DFT results

Within r²SCAN+rVV10, an Ag adatom on Cu(110) is found to have a closest Cu separation at the diffusion saddle point (lowest-barrier hop) of 2.45 angstrom, an elevation above the unadsorbed surface's outermost atom at the activated state of the easiest hop of 1.39 angstrom, a QTAIM (Bader) charge at the saddle point of the lowest-barrier hop of -0.02 e and an abs(ms) of the adatom from Hirshfeld partitioning, saddle point of the lowest-barrier hop of 0.00 μ_B.